With r²SCAN on r²SCAN+rVV10 geometries, we obtain for a free-standing (100) slab of polar orthorhombic (Pca21) HfO2 with 6 cation layers (c-polar, 1×2 surface cell (51 Å²), clean faces, 1 Y_Hf + 1 H_i, both at the second cation layer) (remark: the same calculation in r2SCAN+rVV10 missed its lab check; includes a move of the H to the surface; the doped film is only metastable with the dopants in the middle) an Y segregation energy relative to the slab centre (negative if favourable) of -1.023 eV per Y. With LDA on r²SCAN+rVV10 geometries, we obtain for a free-standing (001) slab of polar orthorhombic (Pca21) ZrO2 with 6 cation layers (polar axis along c, 1×2 supercell, positive face with 2 added OH⁻ and negative face with 2 added H⁺, 1 substitutional Y on Zr and 1 interstitial H per 53 Å² cell, dopants in the outermost cation plane on the negative side) (remark: the same calculation in r2SCAN+rVV10 missed its lab check) an Y segregation energy relative to the slab centre (negative if favourable) of -1.291 eV per Y.